Calculated properties

Task: estimate the RPBE result for the asymmetric 33.6° grain boundary (-2 -13 5)/(-3 -3 2) (Σ33) in fcc Al (remark: not checked against measurements; sensitive to the k-points).
Answer: interfacial energy of the grain boundary 0.55 J/m²

Task: estimate the ωB97M-V//ωB97X-D3(BJ) result for the gas-phase dissociation SiF3(hfac) → SiF3 + hfac (hfac: hexafluoroacetylacetonato) (remark: not checked against measurements).
Answer: 0 K bond dissociation energy 4.71 eV